NiAl (space group Pm-3m, #221) ([111] tensile test at a constant confining pressure of 8 GPa, other stresses relaxed, stress and strain measured from the hydrostatically compressed state) was studied in r²SCAN (remark: past the first instability in r2SCAN), where its bond distance r_Ni–Al (bond with the largest elongation, ε_tensile = 15%) equals 2.810 Å, its bond distance r_Ni–Al (bond with the largest elongation, ε_tensile = 17.5%) equals 2.871 Å, its bond distance r_Ni–Al (bond with the largest elongation, ε_tensile = 20%) equals 2.932 Å, its bond distance r_Ni–Al (bond with the largest elongation, ε_tensile = 22.5%) equals 2.993 Å, its bond distance r_Ni–Al (bond with the largest elongation, ε_tensile = 25%) equals 3.054 Å and its bond distance r_Ni–Al (bond with the largest elongation, ε_tensile = 27.5%) equals 3.115 Å.